Be2Al3GaO8 in Pm, neutral O vacancy (site 6 of 8), 42-atom cell, from the pure elements | GGA-PBE | E_f: 6.57 eV
trigonal ordered Cd0.25Zn0.75S0.5Se0.5 in P3m1, No. 156, V(Zn)^{×} (next to 4 Se), 32-atom cell, from the pure elements | MACE-MPA-0+D3(BJ) (machine-learned potential) | E_f: 2.72 eV
monoclinic ordered CdAs0.5P1.5 in C2, No. 5, P(Cd)^{×}, 24-atom cell, from the pure elements | GGA-PBEsol | E_f: 2.11 eV
cubic Laves phase CaRh2, Rh(Ca)^{×}, 24-atom cell, Ca-rich | WC (remark: doubtful: it includes the strain energy of another functional's geometry) | E_f: 3.61 eV
monoclinic ordered GeS0.5Te0.25Se0.25 in Pm, No. 6, Ge(Se)^{×}, 32-atom cell, from the pure elements | LDA (remark: doubtful: it includes the strain energy of another functional's geometry) | E_f: 2.10 eV
Na14Mn2O9 in P-3, neutral Na vacancy (site 1 of 3), 25-atom cell, from the pure elements | SCAN (remark: doubtful: it includes the strain energy of another functional's geometry) | E_f: 0.76 eV
orthorhombic AgAl in Pmmn, No. 59, V(Al)^{×}, under -1.2% of biaxial strain in the (010) plane, 32-atom cell, Ag-rich | r²SCAN (remark: doubtful: it includes the strain energy of another functional's geometry) | E_f: 0.59 eV
rhombohedral TiHfCN in R3m, No. 160, V(N)^{×}, 28-atom cell, from the pure elements | PET-OMAD-S (machine-learned potential) | E_f: 3.49 eV
orthorhombic PtPd5Si3 in Amm2, No. 38, Si(Pt)^{×}, 36-atom cell, from the pure elements | MACE-MPA-0 (machine-learned potential) | E_f: 1.85 eV
cubic Tl2WCl6 in Fm-3m, No. 225, V(W)^{×}, 36-atom cell, from the pure elements | r2SCAN+SOC | E_f: 0.55 eV
rock-salt ZrN in Fm-3m, neutral N vacancy, 54-atom cell, N-rich | LDA (remark: doubtful: it includes the strain energy of another functional's geometry) | E_f: 4.45 eV
SrMg2As2 in P-3m1, neutral As vacancy, under -3% of biaxial strain in the (0001) plane (on the ordered crystal's own axes), 30-atom cell, from the pure elements | GGA-PBE | E_f: 3.54 eV